DFT results

compound, space group, method, absorption energy E_abs of the lowest Eu²⁺ 4f→5d transition [eV]
perovskite KMgF3, Pm-3m, "r2SCAN+U ΔSCF, scaled to measurement", 3.84